First-principles data

Q: What does r2SCAN give for F8 Hg2 Os1 (P-1)?
A: The magnitude of C_Q(Os) is 359 MHz and the frequency of the uppermost Os NQR line is 189 MHz.

Task: estimate the r²SCAN with HSE06 band edges result for the a-SiO2/silicon(100) heterojunction (remark: the glass was annealed by switching bonds; this method missed its lab check).
Answer: valence band offset (VBO, barrier for holes from Si into SiO2) 3.58 eV and CBM of SiO2 above the VBM of Si 3.59 eV
In experiments on the interface of SiO2 with Si, the valence band offset is 4.7 eV (Si's edge is the higher, hole barrier from Si valence band into thermal oxide valence band).

Q: What does r2SCAN give for SrFeN2 (P21/c)?
A: The DOS at the Fermi level is 0.22 per eV per atom.

Q: What does HSE06 + spin-orbit coupling give for hole carriers in Hg4 Mg1 S5 (I-4m2)?
A: The (PF/τ)_max (300 K) is 9.0 ×10¹⁰ W/(m K² s), the (PF/τ)_max (600 K) is 20 ×10¹⁰ W/(m K² s) and the (PF/τ)_max (900 K) is 35 ×10¹⁰ W/(m K² s).